At the revPBE level, WNbAl6 [C2/m, #12] shows a D(E) averaged from about 0.2 eV below to about 0.2 eV above EF of 0.413 states/eV per atom.
At the PBE level, CsLi3S2 [P-3m1, #164] (+1% biaxial strain in the (0001) plane) shows a calculated lowest direct band-gap energy E_dir of 2.869 eV.
According to PBEsol, Ba2GdSbO6 double perovskite has a largest local magnetic moment (spin contribution) of 6.891 μ_B.
According to PBEsol, Heusler MnNi2Sb has a ΔEf of -0.10 eV/atom.